Calculated properties

CdHgMg<sub>4</sub>S<sub>2</sub>Te<sub>3</sub>Se in #8, 2/2 superlattice; optB88-vdW; calculated band gap: 0.8 eV